Calculated properties

1. Lu₂CN (R3̄m): DFT (r2SCAN) transport spin polarisation P_t (negative for minority spin) -23 %, smallest unscreened plasma frequency for any polarisation direction 3.89 eV, largest principal plasma frequency 5.06 eV, ρλ product 11.7 10⁻¹⁶ Ω m², best-axis resistivity scaling figure of merit ρ_0 × λ 10.1 10⁻¹⁶ Ω m², ρ × λ (worst-case axis) 17.5 10⁻¹⁶ Ω m²
2. W₃O₇N (Amm2): DFT (r2SCAN) ΔH_f -2.0 eV/atom